[ωB97M-V/SMD//B3LYP-D4 with no outer waters] neutral complex [MoO(C3H2O4)(H2O)3] in water, distorted octahedral, singlet, ligand bound by 2 carboxyl O; ligand, in any protonation state: malonate: intrinsic atomic orbital charge on Mo = 1.43 e, intrinsic atomic orbital charge on the malonate ligand = -1.36 e, mean intrinsic atomic orbital charge per water ligand = 0.17 e, intrinsic atomic orbital charge on the oxo ligand = -0.58 e, intrinsic atomic orbital charge on the most positive H = 0.443 e